When V$_{3}$ZnO$_{8}$ in Iba2, orthorhombic is calculated with r²SCAN+U and HSE06, the strongest IR peak position is 620 cm⁻¹, the integrated IR intensity (strongest peak) is 2619 km/mol, the ΣI_IR is 13560 km/mol and the highest polar LO phonon frequency is 1023 cm⁻¹.
We ran r²SCAN + SOC on n-type conduction in ZnCdO$_{2}$ in P-4m2, tetragonal (remark: The undoped crystal's own electrons and holes change the coefficient by 10 μV/K or more up to 10¹⁸ per cm³ at 600 K and up to 10¹⁹ at 900 K, and the second set's often at heavier doping and lower temperature too. Those values hang on the gap, and on giving electrons and holes the same relaxation time. r2SCAN usually makes a gap too narrow. HSE06 gives these bands a gap of 1.44 eV) and found that its Seebeck coefficient at 900 K and a carrier concentration of 1e+18 cm⁻³ is -163 μV/K, its Seebeck coefficient at 900 K and a carrier concentration of 1e+19 cm⁻³ is -163 μV/K and its Seebeck coefficient at 900 K and a carrier concentration of 1e+20 cm⁻³ is -76 μV/K.